We ran r2SCAN+rVV10 on half-Heusler ZrRhSb (element: Sb) and found that its range of ¹²¹Sb isomer shifts across sites is 0.00 mm/s and its quadrupolar coupling at the ¹²¹Sb nucleus is 0.00 mm/s.